| Compound | Case | Theory | Remark | Energy relative to B on the surface [eV] |
|---|---|---|---|---|
| subsurface interstitial B under the Ni-terminated δ-Ni2Si(100) surface | axes b < a < c, 1.9 B atoms/nm², most stable site 2.15 to 4.3 Å deep | RPBE on rescaled rev-vdW-DF2 geometries | the same calculation in rev-vdW-DF2 missed its lab check on pure metals; a host atom moved far off its site; metastable, as a structure with a displaced host atom lies lower | 1.09 |
| subsurface interstitial B under the Si-terminated tetragonal WSi2(112) surface | 1.2 B atoms/nm², most stable site up to 2.15 Å deep | rev-vdW-DF2 | this method missed its lab check on pure metals; reference state: metastable, as a structure with a displaced host atom lies lower | -0.60 |